First-principles data

Ru(0001), with a quarter layer of O in hcp hollows (2×2), surface Ru atom (bonded to O and 9 Ru, and to N of the adsorbate; 1.0 Å below the adsorbate-free surface's top heavy atom; one of 2 alike) beside intact adsorbed Mo(NtBu)2(NMe2)2, coverage 0.57 per nm²; PBEsol ΔSCF on r2SCAN+rVV10 geometries (remark: its lab check passed, but had no case like this); EB(Ru 3d5/2) (EF = 0, calibrated to one experimental line) 280.13 eV; Ru 3d5/2 binding energy shift relative to the substrate peak 0.14 eV